Simulation summary

At the ωB97X-D3(BJ) level, the protolytic elimination of HCl from Nb(OH)Cl4 + H2O to form Nb(OH)2Cl3 in the gas phase shows a length of the newly formed Nb–O bond in the first product of 1.87 Å, a Nb-O Mayer BO (bond formed, product 1) of 1.14, a first product's Hirshfeld charge on niobium of 0.85 e, a length of the new hydrogen–chlorine bond in the second reaction product of 1.28 Å and a Mayer's bond order for the new hydrogen-chlorine bond in the second-listed product of 0.99.

At the HSE06 hybrid DFT level, Mn_Ga-V_N in wurtzite GaN (charge +3, spin 2, about Cs symmetry, nucleus: N with 1 Mn at 1.88 Å and 3 Ga at 1.93 to 1.99 Å, 1.88 Å from the atom with the most spin, mean of 2 alike) shows a ¹⁴N HFC principal value A_ii (lowest in magnitude) of 0.85 MHz, a ¹⁴N HFC principal value A_ii (second largest in magnitude) of 2.06 MHz, an A(¹⁴N) principal value (largest in magnitude) of -2.39 MHz and a core contribution to A_iso(¹⁴N) of 0.24 MHz.

According to a mean-field microkinetic model on RPBE//rev-vdW-DF2 (worse than guessing on published processes), thermal Ru ALD on Ru(10-11) using (ethylbenzene)(1,3-butadiene)Ru(0) and NH3 (doses: 10 Pa for 2 s then 100 Pa for 10 s, with 5 s purges, PhEt: ethylbenzene) (remark: this model missed its lab check; the precursor already loosens a ligand as it lands; the model has no sink for the precursor's carbon, so any that stays limits growth; self-limited growth) has a net areal density of Ru atoms added per cycle at 400 °C of 0.53 atoms/nm².

According to rev-vdW-DF2, the band of the Si-O stretch of OH bonded to Si (mixed with the motion of the slab's own bonds; one mode per cell) at the reacting site after the step O-H* + O-SiCl3* → (O)2SiCl2* + HCl (earlier: SiCl4 binds at O-H and loses Cl as HCl) on amorphous SiO2 with 4.1 OH per nm² (1.5 nm² cell) (remark: such values missed their lab check in r2SCAN+rVV10; one small patch, and a learned potential made the glass; the product may have lower forms) has a band position (harmonic approximation) of 999 cm^-1.

At the r²SCAN+rVV10//rev-vdW-DF2 level, Rh(cod)Cp adsorbed on Rh(111) precovered with 7.6 O per nm² (1.57 nm² cell, cod: 1,5-cyclooctadiene) (remark: the same calculation in rev-vdW-DF2 missed its lab check on clean surfaces; the layer has a lower arrangement that the search missed; the search may have missed a lower arrangement of the layer; the slab's lower magnetic state isn't used) shows a formation energy (against Rh(cod)Cp(g)) of -1.67 eV and a weakening of adsorption relative to the clean surface (positive if weaker) of 0.25 eV.

At the G0W0@ωB97X-D3(BJ)//ωB97X-D3(BJ) level, gaseous HCHO (name: formaldehyde) shows a binding energy of the occupied level numbered 1 from the HOMO, degenerate sets counted once of 11.0 eV, a binding energy of the occupied level numbered 2 from the HOMO, degenerate sets counted once of 14.7 eV, a binding energy of the occupied level numbered 3 from the HOMO, degenerate sets counted once of 16.3 eV and a binding energy of the occupied level numbered 4 from the HOMO, degenerate sets counted once of 17.6 eV.

At the r2SCAN meta-GGA level, near-interface O interstitial in the o-Hf0.5Zr0.5O2(100)/a-Al2O3 stack (depth of 4.4 Å in amorphous Al2O3 from interface 1, 3 Al neighbor(s) in charge state 0, 3 Al neighbor(s) in charge state -2) (remark: one site in one model; the defect moves or rebonds away from this site; not converged with the cell's size; its depth differs with its charge; the same calculation in HSE06 missed its lab check) shows a thermodynamic transition level (0/-2) with respect to the valence band maximum of orthorhombic Hf0.5Zr0.5O2 of 1.76 eV.

According to PBEsol ΔSCF on r²SCAN geometries, Ag_Zn-V_Zn in zinc-blende ZnS (charge -1, atom: Ag with 4 S at 2.46 to 3.08 Å, part of the defect) (remark: such values missed their lab check, which had only other elements) has an Ag 3d BE shift referenced to the silver-on-zinc defect with charge -1 of 0.41 eV.